With HSE, we obtain for HfTi5V2N4 (Pm) a density of states within about 0.4 eV of the Fermi level of 0.370 states/eV per atom.

With LDA, we obtain for Y8GeTe3Se3 (R-3m) a density of states within about 0.4 eV of the Fermi level of 0.471 states/eV per atom.

Calculations on a neutral In vacancy (6-fold site) in Pd2CuIn4 (R-3m) (28-atom cell) with r²SCAN+SOC yield a density of states within about 0.4 eV of the Fermi level of 0.437 states/eV per atom.

With rev-vdW-DF2, we obtain for a neutral vacant niobium site (next to 4 C) in AlNb3C2N2 (P3m1) (32-atom cell) a density of states within about 0.4 eV of the Fermi level of 0.427 states/eV per atom.

Calculations on AuAg2GeSe4 (I-4) with AM05 yield a density of states within about 0.4 eV of the Fermi level of 0.506 states/eV per atom.

Calculations on neutral antisite tantalum on the zirconium sublattice in a sheet of TaZr2S6 (27-atom cell) with HSE (remark: doubtful: the cells may differ in a second way, such as a distortion that only some of them made, so their differences needn't come from the stated change) yield a density of states within about 0.4 eV of the Fermi level of 0.133 states/eV per atom.

Calculations on Pd2Sc3 (R-3) with HSE12s yield a density of states within about 0.4 eV of the Fermi level of 0.825 states/eV per atom.

Calculations on InSc4C2S (P-6m2) with HISS yield a density of states within about 0.4 eV of the Fermi level of 0.125 states/eV per atom.

Calculations on a neutral Pb vacancy (site 2 of 2) in LiFePb2O6 (R3) (40-atom cell) with optB88-vdW yield a density of states within about 0.4 eV of the Fermi level of 0.227 states/eV per atom, a spin polarisation near the Fermi level of -86.30 %, a net spin moment of the cell of 8.03 μB and a largest spin moment on one atom of 1.734 μB.

Calculations on Pt8AlMg15 (Imm2) with MS-PBEl yield a density of states within about 0.4 eV of the Fermi level of 0.317 states/eV per atom.

With HISS, we obtain for a carbon-on-boron substitution in GaRh5Mg2B2 (P4/mbm) (1 in 8) a density of states within about 0.4 eV of the Fermi level of 0.183 states/eV per atom.

With r²SCAN, we obtain for a neutral vacant cadmium site in CdO (Fm-3m) (32-atom cell) a density of states within about 0.4 eV of the Fermi level of 0.513 states/eV per atom.

Calculations on a neutral vacant copper site (site 2 of 3) in Cu12Ca (C2/m) (26-atom cell) with GGA-PBEsol yield a density of states within about 0.4 eV of the Fermi level of 0.312 states/eV per atom.

Calculations on ZnCa (P63/mmc) with rev-vdW-DF2 yield a density of states within about 0.4 eV of the Fermi level of 0.721 states/eV per atom.

With GGA-PBEsol, we obtain for a neutral vacant magnesium site in ZnPdMgSr (R3m) (32-atom cell) a density of states within about 0.4 eV of the Fermi level of 0.465 states/eV per atom.

Calculations on Mn substituting for Sc in ScAl2Si2 (P-3m1) (16.7% Mn) with BEEF-vdW (remark: doubtful: the k-mesh, or the interpolation on it, may be too coarse) yield a density of states within about 0.4 eV of the Fermi level of 0.354 states/eV per atom.

Calculations on neutral antisite hafnium on the zirconium sublattice (site 1 of 2) in Zr2Hf2Se5Te3 (P3m1) (36-atom cell) with optB88-vdW yield a density of states within about 0.4 eV of the Fermi level of 0.242 states/eV per atom.

Calculations on Ag substituting for Cu in NbCo2Cu (Fm-3m) (1 in 8) with HLE17 yield a density of states within about 0.4 eV of the Fermi level of 0.617 states/eV per atom.

Calculations on AuBi2As (R3m) with vdW-DF-C09 yield a density of states within about 0.4 eV of the Fermi level of 0.427 states/eV per atom.

Calculations on neutral antisite indium on the platinum sublattice in InPd2Pt (P4/mmm) (32-atom cell) with r²SCAN yield a density of states within about 0.4 eV of the Fermi level of 0.590 states/eV per atom.

Calculations on a neutral vacant palladium site in BiPd2La2 (P4/mbm) (30-atom cell) with GGA-PBEsol yield a density of states within about 0.4 eV of the Fermi level of 0.629 states/eV per atom.

With GGA-PBEsol, we obtain for neutral antisite scandium on the zinc sublattice in Zn2ZrSc (P4/mmm) (32-atom cell) a density of states within about 0.4 eV of the Fermi level of 0.911 states/eV per atom.

Calculations on a gallium-on-germanium substitution in Nb2Zr3Ge3 (P63/mcm) (1 in 12) with HSE yield a density of states within about 0.4 eV of the Fermi level of 0.431 states/eV per atom.

With GGA-PBEsol, we obtain for CaPd4Sn2 (I4/mcm) a density of states within about 0.4 eV of the Fermi level of 0.395 states/eV per atom.

Calculations on Ni substituting for Au in CaAu2Al (P63/mmc) (6.25% Ni) with r²SCAN+rVV10 yield a density of states within about 0.4 eV of the Fermi level of 0.386 states/eV per atom.

Calculations on Al3Ti (Fmmm) with r²SCAN yield a density of states within about 0.4 eV of the Fermi level of 0.429 states/eV per atom.

With GGA-PBEsol, we obtain for Ir2CoMn3Si6 (C2/m) a density of states within about 0.4 eV of the Fermi level of 0.384 states/eV per atom, a shear modulus (Hill average) of 95.86 GPa, a Young's modulus (Hill average) of 255.8 GPa, a highest zone-centre vibration of the computed cell of 402.0 cm⁻¹, an energy of mixing from MnCoSi2 and MnIrSi2 in the P4/mmm structure of 10.45 meV/atom and a Poisson's ratio (Hill average) of 0.334.

Calculations on an iron-on-iridium substitution in D019 Ir3W (P63/mmc) (1 in 18) with r²SCAN yield a density of states within about 0.4 eV of the Fermi level of 0.524 states/eV per atom, a spin polarisation near the Fermi level of 2.80 %, a net spin moment of the cell of 1.522 μB and a largest spin moment on one atom of 2.434 μB.

With rev-vdW-DF2, we obtain for a neutral antimony interstitial in RhBa6Sb2 (P31m) (27-atom cell) a density of states within about 0.4 eV of the Fermi level of 0.702 states/eV per atom.

With r²SCAN+rVV10, we obtain for an iron-on-copper substitution in L12 Cu3Au (1 in 24) a density of states within about 0.4 eV of the Fermi level of 0.318 states/eV per atom, a spin polarisation near the Fermi level of -10.97 %, a net spin moment of the cell of 3.038 μB and a largest spin moment on one atom of 3.140 μB.

With PBEsol+SOC, we obtain for Fe2CoPt3 (P4/mmm) a density of states within about 0.4 eV of the Fermi level of 0.969 states/eV per atom, a largest spin moment on one atom of 2.865 μB and a largest orbital moment on one atom, in size of 0.095 μB.

Calculations on a gold-on-gallium substitution (5-fold site) in SnGa3Cu4La2 (C222) (1 in 9) with HSE yield a density of states within about 0.4 eV of the Fermi level of 0.419 states/eV per atom.